La2Pd3AuAs4 (No. 115) by DFT-r2SCAN → density of states within about 0.4 eV of the Fermi energy 0.354 states/eV per atom
NbMo3Se6Te2 (No. 1), substitutional Cl impurity at the Se site (Cl_{Se}) (site 1 of 6), 1 out of 12 by PET-MAD-S 1.6 (machine-learned potential) (remark: doubtful: it includes the strain energy of another functional's geometry) → substitution energy E_sub 0.29 eV